Compound; Space group; Method; Calculated absorption onset relative to the band gap [eV]; Lowest photon energy with direct absorption coefficient α_dir ≥ 10 μm⁻¹ [eV]; α_direct at λ = 589 nm [per μm]; Ideal PCE at 0.5 μm absorber thickness (direct transitions only) [%]
Sb2SeS2; R-3m; r2SCAN+rVV10 shifted to the HSE06 gap; 0.35; 1.60; 40; 23.0
LaBi3S6; P21/m; r2SCAN shifted to the HSE06 gap+SOC; 0.18; 2.10; 10; 26.7
MnAlTeO6; C2/c; r2SCAN+U shifted to the HSE06 gap; 0.12; 2.81; 0.00; 12.5
β′-Mg9Si5; -; r2SCAN shifted to the HSE06 gap; 0.95; 1.36; 61; 0.4
Rb2Pu3TiO12; R-3m; r2SCAN shifted to the HSE06 gap; 0.02; 2.28; 0.00; 16.6
ZrTi2Pd4Sb4; I-42m; r2SCAN shifted to the HSE06 gap; 0.51; 1.69; 53; 19.0
SrTe2F11; Ibam; r2SCAN shifted to the HSE06 gap; 0.06; 2.14; 1.1; 16.2
KLa2CuSe4; Cmcm; r2SCAN+rVV10 shifted to the HSE06 gap; 0.51; 3.21; 0.91; 12.8
Sn2As2Te5; P-3m1; r2SCAN+rVV10 shifted to the HSE06 gap; 0.01; 0.56; 120; 4.8
Pb2IBrF2; P4mm; r2SCAN shifted to the HSE06 gap+SOC; 0.51; 3.55; 0.00; 4.2
Cu3NbSe2S2; Cmm2; r2SCAN shifted to the HSE06 gap; 0.62; 3.10; 0.00; 4.2
Ca2HfTiN4; P2/m; r2SCAN shifted to the HSE06 gap; 0.82; 2.14; 8.4; 13.8
SrAsH; R3m; r2SCAN shifted to the HSE06 gap; 1.10; 2.61; 0.00; 6.4
BaEuZr2O6; P4/mmm; r2SCAN shifted to the HSE06 gap; 0.03; 5.03; 0.00; 13.5
Eu(OH)I; C2/m; r2SCAN shifted to the HSE06 gap; 0.43; 3.35; 0.00; 3.7
Rb2TlNiF6; R-3; r2SCAN+U shifted to the HSE06 gap; 0.71; 2.33; 0.00; 8.9